Cd1 Ni1 Rh1 Sn1 (F-43m, No. 216) by PBEsol+DMFT => largest lasting moment of a d shell in the paramagnet 0.098 μB, largest instantaneous moment of a d shell 1.069 μB, mass enhancement of the quasiparticles 1.247